formula; symmetry; system; method; remark; result
Mo(110) surface with a 1/2 ML (2×1) oxygen overlayer in threefold sites; -; "O atom (in CH3O3S; bonded to S, and to 2 Mo of the surface) of reacted MeSO3H (split into CH3O3S (on Mo) and H (on O)), coverage 0.89 per nm²"; RPBE ΔSCF on r2SCAN+rVV10 geometries; "its lab check passed, but had no case like this; other products may be lower"; core-level O 1s binding energy (from the Fermi level, calibrated to one measured line) 532.47 eV
Cu/α-Al2O3(0001) (single adatom, clean surface); -; -; PBEsol; the same calculation in r2SCAN+rVV10 missed its lab check on barriers; hopping diffusion barrier in the easiest direction 0.229 eV
monoclinic (P21/c) HfO2 with Al on 12.5% of the cation sites and compensating vacancies on 3.12% of the O sites, with the dopants filling adjacent cation planes in turn, normal to the polar phase's a axis; -; stress-free, Hf28Al4O62 cell; r2SCAN+rVV10; -; "density 9.472 g/cm³; effective polar phonon frequency 342 cm-1"
second transition state in the aqueous cleavage of the Ge-N bond of Ge(OH)3-NHGe(OH)3 (a cluster model of the oxidised surface of a nitride of Ge) by HF with H3O⁺; -; "3 further explicit waters, etchant at 1 mol/L, its parts already together, associative path; at this point: Ge-N breaks"; B3LYP-D4/C-PCM; -; "Ge-N distance (bond to the leaving group) 3.037 Å; magnitude of the imaginary frequency 82 cm-1"
cyclo-[CH2CHCHCHCHCH] on Al-terminated RuAl(100); -; -; rev-vdW-DF2; this method missed its lab check; formation energy (against CH4(g) and H2(g)) 5.13 eV
(11-20) 180° domain wall decorated with an aluminum vacancy in wurtzite AlN; -; the armchair inversion boundary, charge -3, one defect per 107 Å² of wall, wall moving held flat; r2SCAN on r2SCAN+rVV10 geometries; not checked against measurements; barrier for the same area of wall without the defect 2.048 eV
gas-phase reaction PtMe2(PMe3)2 → PtMe(PMe3)2 + Me; -; -; a collision-limit estimate on ωB97M(2)//PBE0-D3(BJ); not checked against measurements; "log10 of an upper bound on the high-pressure rate constant in s⁻¹ (200 °C) -12.4; log10 of an upper bound on the high-pressure rate constant in s⁻¹ (300 °C) -6.8; log10 of an upper bound on the high-pressure rate constant in s⁻¹ (400 °C) -2.9"
silver at the coincidence-lattice interface of copper (111) with the nitrogen-terminated (0001) face of WC-type TaN; -; one solute atom per 0.66 nm², matched at 4:3 surface cells, rotated by 30°, TaN strained by -0.6% and -0.6%; PBEsol; "the same calculation in r2SCAN missed its lab check; an idealized interface, with no sites tried inside the TaN; the fracture surfaces are metastable"; Rice-Wang change in the work of separation per solute atom (negative if embrittling) (solute on the Cu fracture surface) -0.48 eV
SnMo6S8; R-3; r2SCAN structure; r2SCAN+SOC + Boltzmann transport with a constant relaxation time; "the same calculation in r2SCAN missed its lab check on Hall coefficients for a constant mean free path; the mean Hall coefficient's sign depends on the scattering that is assumed"; "ordinary weak-field Hall coefficient at 295 K (negative if electron-like) (field along a) -5.59 ×10⁻¹⁰ m³/C; ordinary weak-field Hall coefficient at 295 K (negative if electron-like) (field along c) -5.74 ×10⁻¹⁰ m³/C; ordinary weak-field Hall coefficient at 295 K (negative if electron-like) (averaged over directions) -5.64 ×10⁻¹⁰ m³/C"
reaction FeO(g) → Fe(g) + O(g); -; -; B2GP-PLYP-D3(BJ)//ωB97X-D3(BJ); not checked against measurements; bond dissociation energy at 0 K 3.36 eV
gaseous SnMe(NH2)2; -; name: diamido(methyl)tin; binary-encounter-Bethe (BEB) theory on Hartree-Fock orbitals with an ωB97M-V threshold; not checked against measurements; "total electron-impact ionization cross section at 50 eV 11.7 Å²; total electron-impact ionization cross section at 70 eV 12.2 Å²; total electron-impact ionization cross section at 100 eV 11.7 Å²; total electron-impact ionization cross section at 200 eV 9.11 Å²; total electron-impact ionization cross section at 500 eV 5.26 Å²; total electron-impact ionization cross section at 1000 eV 3.17 Å²"
amorphous InGaZnO4 of low density (5.24 g/cm³); -; "H atom (of a hydroxyl; nearest O at 0.975 and 1.90 Å; its O has Zn at 1.97 Å (which has 4 O), In at 2.22 Å (5 O), In at 2.46 Å (3 O)) at interstitial H (charge -1; as a hydroxyl; nearest metals Zn at 2.5 Å, In at 2.5 Å, In at 2.6 Å, Zn at 2.6 Å and In at 3.6 Å)"; HSE06 on r2SCAN geometries; "such values missed their lab check, which had only other elements; a learned potential made the glass; metals trap two of the electrons, and in HSE06 such forms are almost never as stable as charge +1; includes a lasting rearrangement of the glass"; "quadrupole coupling C_Q of ²H 0.267 MHz; field-gradient asymmetry η 0.05"
gas-phase reaction TiMe(NMe2)3 → TiMe(NMe2)2 + NMe2; -; -; a collision-limit estimate on ωB97M(2)//PBE0-D3(BJ); not checked against measurements; "log10 of an upper bound on the high-pressure rate constant in s⁻¹ (200 °C) -18.0; log10 of an upper bound on the high-pressure rate constant in s⁻¹ (300 °C) -11.3; log10 of an upper bound on the high-pressure rate constant in s⁻¹ (400 °C) -6.5"
dried amorphous SiO2, with strained, exposed Si and 1.4 free OH per nm²; -; "O atom (in C3H9HfO3; bonded to C and Hf, and to Si of the surface) of reacted Hf(OMe)4 (split into C3H9HfO3 (on O and Si) and CH3O (on Si)), coverage 0.69 per nm²"; r2SCAN+rVV10; "one small patch, and a learned potential made the glass; the surface is metastable, as it has a lower form; other products may be lower"; "bond length O-C 1.45 Å; bond length O-Hf 2.32 Å; bond length O-Si (to the surface) 1.67 Å; height above the adsorbate-free surface's top heavy atom 0.0 Å"
Al(CH3CH(CH2)CH3)3* + ScBr3* → Al(CH3CH(CH2)CH3)3Br* + ScBr2* on the Al/Sc-terminated Al3Sc(111) surface; -; -; harmonic transition-state theory on RPBE//rev-vdW-DF2; no saddle was found on the path; "log10 of the forward rate constant in s⁻¹ (200 °C, per site at unit coverages) 2.3; log10 of the forward rate constant in s⁻¹ (300 °C, per site at unit coverages) 4.3; log10 of the forward rate constant in s⁻¹ (400 °C, per site at unit coverages) 5.7; log10 of the backward rate constant in s⁻¹ (300 °C, per site at unit coverages) 13.1"
gaseous NEtMe; -; name: ethylmethylaminyl radical; ωB97X-D3(BJ); -; "shortest C-H bond length 1.091 Å; longest C-H bond length 1.103 Å; C-C bond length 1.521 Å; C-N bond length 1.438 Å"
gas-phase dissociative electron attachment e⁻ + Ti(C5Me5) → Ti⁻ + C5Me5; -; -; ωB97M-V//ωB97X-D3(BJ); "not checked against measurements; a ground state's spin is unsure"; thermochemical threshold energy at 0 K 3.08 eV
beta-trisilicon tetranitride; P63/m; Mn-for-Si substitution (Mn_Si), charge +1, spin 1, about Cs symmetry, nucleus: Mn with 4 N at 1.74 to 1.78 Å, part of the defect and with the most spin; HSE06; not checked against measurements; "quadrupole coupling eQVzz/h of ⁵⁵Mn -26.0 MHz; field-gradient asymmetry η 0.83"
adatom on Ru(0001); -; reaction RuCl2(PMe3)2* → RuCl2(PMe3)2(g) at the added Ru atom (originally bonded to 3 Ru), 1.57 nm² cell; RPBE//r2SCAN+rVV10; "not checked against measurements; a state may be metastable; its electronic state is in doubt"; desorption energy of the etch product 1.01 eV
the reaction CH2NH* → CH2N* + H* on Al-terminated θ-CuAl2(001); -; -; optB88-vdW//rev-vdW-DF2; not checked against measurements; reaction energy (each species adsorbed separately) 0.45 eV
hexafluorobutadiene adsorbed on fluorinated monoclinic ZrO2(-111), with 18.0 F per nm²; -; coverage 0.75 per nm², intact; RPBE-D3//r2SCAN+rVV10; "not checked against measurements; the surface is metastable, as it has a lower form"; adsorption energy (negative if bound) -0.21 eV
ScRh3Si7; R-3c; r2SCAN structure; PBEsol + Boltzmann transport with a constant relaxation time; "the same calculation in r2SCAN missed its lab check on Hall coefficients for a constant mean free path; the mean Hall coefficient's sign depends on the scattering that is assumed; so anisotropic that a polycrystal's value can lie far from the mean"; "ordinary weak-field Hall coefficient at 295 K (negative if electron-like) (field along a) 14.7 ×10⁻¹⁰ m³/C; ordinary weak-field Hall coefficient at 295 K (negative if electron-like) (field along c) 2.70 ×10⁻¹⁰ m³/C; ordinary weak-field Hall coefficient at 295 K (negative if electron-like) (averaged over directions) 10.7 ×10⁻¹⁰ m³/C"
ordered Hf0.5Zr0.5O2; Pc; F-for-O substitution next to a N-for-O substitution (F_O–N_O), polar orthorhombic phase, Hf and Zr in alternate (001) planes, charge -2, on the O site with 2 Zr at 2.04 to 2.16 Å and 1 Hf at 2.13 Å and the O site with 2 Hf at 2.12 to 2.24 Å and 2 Zr at 2.15 to 2.26 Å, atom: F with 2 Zr at 2.23 to 2.28 Å, 1 Hf at 2.24 Å, 6 O at 2.49 to 2.83 Å and 1 N at 2.83 Å, part of the defect; HSE06 ΔSCF on r2SCAN geometries; such values missed their lab check, which had only other elements; core-level F 1s binding-energy shift (relative to F on O's site at charge +1) -0.62 eV
rutile SnO2; P42/mnm; interstitial Ar, with the pure elements as reservoirs; HSE06; "a lower state may be missing; not checked against measurements"; "formation energy with Fermi level in mid gap 7.86 eV; most stable charge with Fermi level in mid gap 0.00 e; formation energy with Fermi level at valence band top (charge +2) 5.08 eV; formation energy with Fermi level at valence band top (charge 0) 7.86 eV"
scandium monosilicide (ScSi); Cmcm; C-for-Si substitution (C_Si); LAK + defect scattering theory; not checked against measurements; residual resistivity in the dilute limit (averaged over directions) 10.7 μΩ cm per at.%
Ta-substituted Σ5 (310)[001] STGB (Al site) of CsCl-type NiAl; -; 1.29 solute atoms per nm²; r2SCAN; -; "shortest Ta-Ni distance 2.46 Å; shortest Ta-Al distance 2.87 Å; expansion normal to the boundary, relative to the clean one 0.01 Å"
a-In–Ga–Zn–O with cation ratio In:Ga:Zn = 1:1:2; -; "In atom (bonded to 5 O; to 6 O without the defect; 3.81 Å from the defect) at interstitial H (charge -1; as H on metal; nearest metals Zn at 1.7 Å, In at 1.9 Å, Zn at 2.7 Å, Ga at 2.9 Å and Zn at 3.4 Å)"; HSE06 on r2SCAN geometries; "such values missed their lab check, which had only other elements; a learned potential made the glass; usually not the lowest form at this charge; includes a lasting rearrangement of the glass"; quadrupole coupling C_Q of ¹¹⁵In -328 MHz
Au; Fm-3m; free-standing 1.75 nm thick (110) film, 12 atomic layers, 300 K, current along [1-10], by projection on atomic spheres; r2SCAN; -; "share of the ballistic conductance (layer 1 from the top) 8.2 %; share of the ballistic conductance (layer 2 from the top) 8.5 %; share of the ballistic conductance (layer 3 from the top) 8.3 %; share of the ballistic conductance (layer 4 from the top) 8.2 %; share of the ballistic conductance (layer 5 from the top) 8.5 %; share of the ballistic conductance (layer 6 from the top) 8.3 %"
HfF4 in the amorphous phase; -; reaction Hf(CH3)2* + 2 F* → Hf vacancy + HfF2(CH3)2(g) at a top Hf atom (originally bonded to 6 F), 1.39 nm² cell; HSE06-D3(BJ)//r2SCAN+rVV10; "not checked against measurements; one site of one small amorphous model"; desorption energy of the etch product 2.70 eV
glassy HfSiO4; -; one Kr atom, at one cell's lowest site, centred 2.77 Å from the nearest atom of the undisturbed glass, closest contact Kr to O 2.85 Å; rev-vdW-DF2 on r2SCAN+rVV10 geometries; "not checked against measurements; a learned potential made the glass"; solution energy (from the free gas, negative if bound) 0.31 eV
the reaction Al(C2H5)* + H* → Al* + C2H6* on Al-terminated Al3Ti(110); -; -; harmonic transition-state theory on optB88-vdW//rev-vdW-DF2; the same calculation in rev-vdW-DF2 missed its lab check on barriers; "log10 of the forward rate constant in s⁻¹ (200 °C, per site at unit coverages) -5.6; log10 of the forward rate constant in s⁻¹ (300 °C, per site at unit coverages) -2.3; log10 of the forward rate constant in s⁻¹ (400 °C, per site at unit coverages) 0.0; log10 of the backward rate constant in s⁻¹ (300 °C, per site at unit coverages) -3.4"
Re_Mo-V_Te defect pair in a free-standing 2H-MoTe2 monolayer; -; -; HSE06; "a hybrid suits the metal reservoir poorly; a lower bound, as the guest's own compounds aren't counted; not checked against measurements"; "formation energy when neutral (Mo-rich, with Re from hcp Re) 2.98 eV; formation energy when neutral (Te-rich, with Re from hcp Re) 2.48 eV"